rutile SnO<sub>2</sub>, N<sub>i</sub>, in the lowest-energy configuration along its migration path | r2SCAN meta-GGA (remark: a rival form or path lies close; not checked against measurements) | charge-state +1 relaxation volume, Fermi level pinned to the valence band edge: 9.1 Å³ | ΔV<sub>rel</sub> (q = +1, E<sub>F</sub> = E<sub>C</sub>): 17.7 Å³
interstitial O near the interface of amorphous SiO2 on monolayer MoS2, 7.8 Å into the amorphous SiO2 from interface 2, bonded to 1 O + 1 Si at charge 0, bonded to 2 Si at charge -2 | HSE06+D3(BJ) (remark: one site in one model; this method missed its lab check) | trap energy above the valence band of 1L MoS<sub>2</sub>, 0/-2 transition: 1.03 eV | thermodynamic (0/-2) charge-state transition level below the CB minimum of single-layer MoS<sub>2</sub>: 1.09 eV | defect level (0/-2) above E<sub>V</sub> of a-SiO<sub>2</sub>: 3.77 eV | CTL (0/-2) depth below the a-SiO<sub>2</sub> CBM: 3.70 eV
Si<sub>3</sub>Ge:In (P-4m2, [In] = 3.8×10²⁰ cm⁻³, 3.12% of Ge sites), neutral dopants arranged periodically in an ordered alloy, fixed undoped r2SCAN cell, without spin-orbit interaction | TASK on r2SCAN geometries (remark: the same calculation in HSE06 missed its lab check) | conductivity effective mass of the undoped host with the same number of holes in the rigid-band model: 0.295 m0 | unscreened plasma energy E<sub>p</sub> for an equal density of holes in the frozen band structure of the undoped crystal: 1.33 eV
freestanding HfO<sub>2</sub> membrane with (001) faces and 6 cation layers, derived from the polar oIII polymorph (Pca2_1), polar direction [001], H<sub>2</sub>O taken up on top and bottom (2 each per 26 Å² cell), faces identified by the polarization of the freshly cut slab | LDA on r2SCAN+rVV10 geometries (remark: not checked against measurements; the film left that phase as it relaxed, and what it became depends on the search) | slab energy in excess of the bulk crystal and free H<sub>2</sub>O at 0 K, divided by the total area of both surfaces: -0.605 J/m^2 | total energy referenced to the bulk monoclinic (P21/c) crystal and isolated H<sub>2</sub>O molecules at T = 0 K: -116.2 meV per cation
anatase TiO<sub>2</sub> (space group I4<sub>1</sub>/amd, tetragonal), N<sub>O</sub>, spin-polarized, total moment 1 μB at charge state 0 and 0 μB at charge state -1 | DD-r2SCAN + one-dimensional multiphonon theory with HSE06 coupling (remark: one charge is never the lowest (negative U); the host also self-traps holes; other routes probably dominate; such values missed their lab check badly, and real capture can be far faster) | σ<sub>p</sub>(T = 300 K) for direct multiphonon capture of a hole at a defect of charge -1: 9.4e-16 cm²
Hf(NMe2)4 adsorbed on bare β-Si3N4(10-10), coverage 0.76 per nm², intact | r2SCAN+rVV10 (remark: at best metastable, as a reacted form is lower in r2SCAN+rVV10; a bond of the surface opens) | net charge of the adsorbed species by Bader partitioning: 0.01 e | adsorption-induced vacuum level shift: -2.41 eV
Ga replacing Si near the interface of an amorphous SiO<sub>2</sub> layer on amorphous InGaZnO<sub>4</sub>, layer: amorphous SiO<sub>2</sub>, distance from interface 1: 1.3 Å, bonded atoms: 4 O | HISS (remark: one site in one model; involves a charge at which the stack's own anions bond to each other; the same calculation in HSE06 missed its lab check) | Hubbard U of the defect level, U_eff, with q = 0 as the middle charge state: -0.67 eV
the gas-phase protolysis IrF6 + H2O2 → Ir(OOH)F5 + HF | transition-state theory with Eckart tunneling on ωB97M-V//ωB97X-D3(BJ) (remark: this method missed its lab check on rates; needs a change of spin, so may be far slower; overstated, as the saddle lies below the reactants; strong spin-orbit coupling is left out) | log10 of the reaction probability per collision at 100 °C, quartet path, high-pressure limit: -1.9 | log10 of the reaction probability per collision at 200 °C, quartet path, high-pressure limit: -2.2 | log10 of the reaction probability per collision at 300 °C, quartet path, high-pressure limit: -2.3 | log10 of the reaction probability per collision at 400 °C, quartet path, high-pressure limit: -2.3